With r2SCAN meta-GGA, we obtain for CoGaMo [F$\bar{4}$3m] a volume of 14.5 Å³/atom.

Calculations on the (201) face of C$_3$Ta$_2$V$_2$ [C2/m] with r2SCAN meta-GGA yield a surface energy of 2.31 J/m2.

With RPBE, we obtain for the (111) face of As$_6$Mg$_4$Rh$_7$ [Im$\bar{3}$m] an adsorption energy of C by RPBE of 3.23 eV.

Calculations on the (21$\bar{3}$0) face of Hf$_2$Sn [P6$_3$/mmc] with r2SCAN meta-GGA yield a work function of 3.98 eV.

With r2SCAN meta-GGA, we obtain for the (01-3) surface of Ti5N4 [P-1] a work function of 2.96 eV.

Calculations on rhombohedral MoBO3 [R-3c] with r2SCAN+U yield a magnetic moment of 0.00 μB/atom.

Calculations on Co$_3$NiSi$_4$Y$_2$ [P$\bar{4}$m2] with r2SCAN meta-GGA (remark: the magnetic order is undecided) yield a largest atomic moment of 1.00 μB, a magnetisation of 0.11 T, a size of the spin polarisation at Fermi level of 30 % and a lead of parallel spins over the best other order of 5 meV per magnetic atom.

With r2SCAN+rVV10, we obtain for Sb$_3$SrTh$_5$ [I4/mmm] a bulk modulus of 71 GPa.

Calculations on Tl4ZrTe4 [R-3] with r2SCAN+rVV10 yield a formation energy of -0.59 eV/atom.

With HSE06 hybrid DFT, we obtain for O$_4$TaTl$_3$ [P6$_3$] a calculated least direct gap of 3.90 eV and a calculated band gap with spin-orbit coupling of 3.47 eV.

With r2SCAN meta-GGA, we obtain for TaP (tantalum phosphide) [P6$_3$/mmc] a density of 11.22 g/cm³, an energy above competing phases of 104 meV/atom, a cohesive energy of 6.59 eV/atom and a states at Fermi level of 0.40 per eV per atom. When TaP (I41md) is measured, the density is 11.1 g/cm³.

With r2SCAN meta-GGA, we obtain for AsFe$_2$NiTe$_2$ [P6$_3$/mmc] (remark: the magnetic order is undecided) a largest atomic moment of 2.84 μB, a magnetisation of 0.07 T, a size of the spin polarisation at Fermi level of 7 % and a lead of parallel spins over the best other order of -25 meV per magnetic atom.

With HSE06 hybrid DFT, we obtain for Sr$_3$SiO$_5$ (tristrontium silicate) [P4/ncc] a magnetic moment of 0.00 μB/atom.

Calculations on rhombohedral barium tin fluoride BaSnF6 [R-3] with HSE06 hybrid DFT yield a calculated band gap of 7.57 eV.

Calculations on PtTa$_4$Zn$_2$ [P6/mmm] with r2SCAN meta-GGA yield a bulk modulus of 209 GPa.

Calculations on Al$_6$CoCu$_7$ [R$\bar{3}$m] with r2SCAN meta-GGA yield a volume of 12.4 Å³/atom.

Calculations on Al$_8$C$_3$N$_4$ [R3m] with mBJ yield a calculated excess of the least direct gap over the band gap in mBJ of 0.79 eV.

Calculations on BCFe$_6$Ga$_2$ [R$\bar{3}$m] with r2SCAN meta-GGA yield a formation energy of 0.03 eV/atom.

Calculations on Ba$_2$GaHoSe$_5$ [Cmc2$_1$] with HSE06 hybrid DFT (remark: 4f levels left out) yield a calculated band gap of 1.98 eV.

Calculations on Al$_2$Ge$_2$KNi$_2$O$_{12}$Sb [P$\bar{1}$] with r2SCAN+U yield a mean surface energy of the equilibrium shape of 0.64 J/m², a share of the equilibrium shape on its main form of face of 67 %, a flatness of the equilibrium shape of 4.03, an elongation of the equilibrium shape of 1.05, a sphericity of the equilibrium shape of 0.66 and a formation energy of a 5 nm particle of -2.060 eV per atom.

Calculations on MnO$_2$Zn [R$\bar{3}$m] with r2SCAN+U yield a density of 6.12 g/cm³ and an energy above competing phases of 61 meV/atom.

With r2SCAN+U, we obtain for the (210) face of Al$_2$Cu$_3$O$_{12}$W$_2$ [Pn$\bar{3}$] (remark: may be polar) a surface energy of 1.58 J/m2.

With r2SCANh, we obtain for AsIn$_3$Te$_3$ [Cm] a volume of 34.2 Å³/atom.

With r2SCAN meta-GGA, we obtain for BaO$_6$V$_2$W [P$\bar{6}$2m] a density of 6.52 g/cm³ and a cohesive energy of 6.28 eV/atom.